First-principles data

Q: What does HSE06 give for Mn4Zn3GaGe4 [Amm2]?
A: The density of electronic states g(E) within roughly 0.4 eV on either side of the Fermi level is 0.229 states/eV per atom, the degree of spin polarisation around EF is 19.82 % and the max. atomic spin moment ms is 4.153 μ_B.

Task: estimate the MACE-MPA-0 (machine-learned potential) result for Hf2Ti2N3 [Imm2].
Answer: bulk elastic modulus 239 GPa

Q: What does r2SCAN give for Ca3Cu2Zn2P4 [P-3m1] (-4.5% uniaxial deformation along [0001], cell otherwise fixed) (remark: without LO-TO splitting)?
A: The highest Γ-point phonon frequency is 340 1/cm.

Q: What does WC give for CaAgGaAl2 [I4mm]?
A: The density of electronic states g(E) within roughly 0.2 eV on either side of the Fermi level is 0.355 states/eV per atom.

Task: estimate the PBEsol result for LaPtGa2Al [Imm2].
Answer: wavenumber of the lowest-lying optical phonon at the Brillouin zone centre (negative if imaginary) 69.28 1/cm, electron-phonon interaction constant lambda 0.498 and mean free path le of conduction electrons at 300 K 6.128 nm

Q: What does PBEsol give for NbNi2 [P6/mmm] (on the lattice of MoNi2) (remark: doubtful)?
A: The wavenumber of the lowest-lying optical phonon at the Brillouin zone centre (negative if imaginary) is -37.02 1/cm.

Task: estimate the PBEsol result for MgCd4SSe4 [Imm2].
Answer: average electron effective mass 0.09 m₀

Task: estimate the rMS-RPBEl result for Cu6ZnAl [P-6m2].
Answer: formation energy from the elements -0.15 eV per atom

Task: estimate the PET-MAD-S 1.6 (machine-learned potential) result for TeSeO6 [R-3] (1 + 1 superlattice).
Answer: bulk elastic modulus 132 GPa

Q: What does AM05 give for TiPtPd2 [Cmcm] (using the TiPtNi2 cell parameters)?
A: The density of electronic states g(E) within roughly 0.2 eV on either side of the Fermi level is 0.334 states/eV per atom.

Q: What does LDA give for SrAuSi [I-4m2]?
A: The density of electronic states g(E) within roughly 0.2 eV on either side of the Fermi level is 0.556 states/eV per atom.

Q: What does r2SCAN give for HfNb3Ga2N2 [P3m1]?
A: The density is 8.992 g/cm^3, the mean nearest-neighbour (NN) spacing is 2.340 Å, the length of lattice vector a is 3.131 Å, the c lattice constant is 13.59 Å and the average of the 3 shortest interatomic distances from the Nb site is 2.179 Å.